Crystal  Case  Method  Remark  C 1s binding energy shift relative to C bonded to 2 H, C and Al in gas-phase triethylaluminum [eV]  Initial-state part of the C 1s shift (relative to C bonded to 2 H, C and Al in gaseous AlEt3) [eV]  Final-state (screening) part of the C 1s shift (relative to C bonded to 2 H, C and Al in gaseous AlEt3) [eV]
amorphous SiO2 bearing 4.1 OH groups per square nanometer  C atom (in C2H5; bonded to 2 H and C, and to Si of the surface) of reacted AlEt3 (split into C4H10Al (on O) and C2H5 (on Si)), θ = 0.69 nm⁻²  r2SCAN ΔSCF on r2SCAN+rVV10 geometries  not checked against measurements; one small patch, and a learned potential made the glass; the surface is metastable, as it has a lower form; other products may be lower  0.62  1.55  -0.93